Calculated properties

Crystal  Space group  System  lab value  Theory  Result
ScBN₂  #187  -  -  r2SCAN+rVV10  average DOS within approximately ±0.2 eV of the Fermi level 0.431 states/eV per atom; mean Fermi speed 1.811 10⁵ m/s
AlW₃Mo₄  #3  +1.2% shear, axes [010] and [100]  -  r2SCAN+rVV10  average DOS within approximately ±0.2 eV of the Fermi level 0.510 states/eV per atom
rock-salt hafnium carbide  #225  -  shear modulus = 179 GPa (ceramic, 298 K, self-bonded sintered compact), Young's modulus = 424 GPa (rock salt), C11 = 500 GPa (B1 NaCl, 298 K), C12 = 114 GPa (B1 NaCl, 298 K), C44 = 180 GPa (B1 NaCl, 298 K)  r²SCAN  average DOS within approximately ±0.2 eV of the Fermi level 0.118 states/eV per atom; GH 198.7 GPa; polycrystalline Young's modulus (Hill) 472.6 GPa; C11 536.4 GPa; C12 111.9 GPa; C44 190.1 GPa
TiTaSi₄  #22  -  -  PW91  average DOS within approximately ±0.2 eV of the Fermi level 0.265 states/eV per atom
ZrPtSSe3  P3m1  -  -  r2SCAN+rVV10  average DOS within approximately ±0.2 eV of the Fermi level 0.099 states/eV per atom
InGaNAs  #160  -  -  PBEsol  average DOS within approximately ±0.2 eV of the Fermi level 0.328 states/eV per atom
Ta2PdS6  -  sheet, +3.2% biaxial strain in its plane  -  PBE  average DOS within approximately ±0.2 eV of the Fermi level 0.111 states/eV per atom; E_strain 23.44 meV/atom; mean in-plane 2D stress (positive = tensile) 3.441 N/m
rutile VO2  P42/mnm  -  -  LDA  average DOS within approximately ±0.2 eV of the Fermi level 0.672 states/eV per atom; spin polarisation near the Fermi level 43.43 %; maximum local spin moment 0.836 μ_B
NbWSe₄  #187  -  -  r²SCAN  average DOS within approximately ±0.2 eV of the Fermi level 0.447 states/eV per atom
AgCu₂Sn  #25  -  -  PBE  average DOS within approximately ±0.2 eV of the Fermi level 0.277 states/eV per atom
PtAu  #187  -0.5% [0001] uniaxial strain  -  WC  average DOS within approximately ±0.2 eV of the Fermi level 0.526 states/eV per atom; mean Fermi speed 7.067 10⁵ m/s
TiWO₅  #38  under biaxial strain of -2.4% in the (001) plane  -  RPBE  average DOS within approximately ±0.2 eV of the Fermi level 0.084 states/eV per atom